Simulation summary

We ran r²SCAN+rVV10 on the band of the Hf-Cl stretch of Cl bonded to Hf (mixed with the motion of the slab's own bonds; the higher in wavenumber of 2 such; one mode per cell) at the reacting site after the step N-H* + HfCl4 → N-HfCl3* + HCl on Si(100)-(2×1) with coadsorbed NH2 and H (one pair per dimer, all NH2 along one edge of the dimer row) (supercell cross-section 1.2 nm²) (remark: the product may have lower forms; less sure, as it couples to atoms that were held) and found that its share of the named motion in the band is 53 %.